DFT-PBEsol run on Ag2SiTe3 in P21/c finished: mean radius of the first coordination shell around the tellurium site = 2.536 Å
DFT-r2SCAN run on monoclinic Ba2Bi2O2Te3 in C2/m, monoclinic finished: mean radius of the first coordination shell around the tellurium site = 3.400 Å